Compound; Symmetry; Method; Result
PdNiSrAs2; I4/mmm; r²SCAN; "reflectance (450 nm) 43 %; reflectance (550 nm) 45 %; reflectance (633 nm) 52 %; reflectance (650 nm) 52 %"
CsLuP2O7; P21/c; r²SCAN; formation energy -2.91 eV/atom
NbHfTe4; C2/m; HSE; sizes of the largest moments within atomic spheres (Nb) 0.76 μB
ZnMn2V; P4/mmm; r²SCAN; "electrons per atom (filled shells, V 3d) 4.0; band centre from the Fermi level (filled shells, V 3d) -1.75 eV; electrons per atom (filled shells, Mn 3d) 5.7; band centre from the Fermi level (filled shells, Mn 3d) -2.89 eV; electrons per atom (filled shells, Zn 3d) 9.9; band centre from the Fermi level (filled shells, Zn 3d) -7.48 eV"
GaF2; C2/c; r²SCAN; "energy above hull 96 meV/atom; cohesive energy 4.02 eV/atom; density 4.47 g/cm³"
AuBaSb; P6_3/mmc; r²SCAN+rVV10; states at the Fermi level 0.030 per eV per atom
magnesium fluosilicate (MgSiF6); Fm-3m; r²SCAN; distance to the next valence band 0.00 eV
CaNaRb2Cl5; Cmcm; r²SCAN+rVV10; formation energy -2.42 eV/atom
C18H15BrF3NO; P1; HSE; "calculated least direct gap 4.53 eV; calculated band gap with spin-orbit coupling 4.53 eV"
barium bromate (Ba(BrO3)2); C2/c; r²SCAN; "mean Bader basin volume (Ba) 24.2 Å³; mean Bader basin volume (Br) 15.1 Å³; mean Bader basin volume (O) 16.3 Å³"
V2SrBa2O8; R-3m; r²SCAN; formation energy -3.12 eV/atom
Ir3TiCa2Ge4; P-4m2; r²SCAN; "permittivity at 633 nm (ε1) -7.5; permittivity at 633 nm (ε2) 19"
Na3Ba3AsP2; P-62m; r²SCAN+rVV10; distance to the next valence band 0.24 eV
NbRbFr2Te4; I-42m; r²SCAN+rVV10; formation energy -0.94 eV/atom
AuCuRhLa2; P2_1/m; r²SCAN; "nearest neighbours (Rh–Cu) 2.56 Å; nearest neighbours (Cu–Au) 2.68 Å; nearest neighbours (La–Rh) 2.84 Å"
Sn2ZnCdAs4; I-4; HSE; calculated band gap 0.51 eV